HfZrN2Cl2, atomically thin sheet | DFT-PBEsol (remark: doubtful) | E_vac − E_CBM 4.59 eV
Nb3Au2, thin (001)-oriented layer, ≈8 Å thick, Au → Hg substitution at the outermost Au sites | DFT-PBE | work function Φ 4.50 eV
wurtzite indium nitride (space group P63mc), Si_N center, 1 of 18 replaced | DFT-r2SCAN | net spin magnetic moment per cell 1.074 μ_B | highest spin magnetic moment among all atomic sites 0.172 μ_B
B2 PdCu (space group Pm-3m), (110) surface, 10.5 Å film | DFT (LDA) (remark: doubtful: it includes the strain energy of another functional's geometry) | surface formation energy 1.93 J/m^2